Calculated properties

Within EAM (force field), tetragonal NiCo3Fe3 (No. 107) (ε_biax = +1.2% in the (110) plane) is found to have a volume of 11.4 Å³ per atom.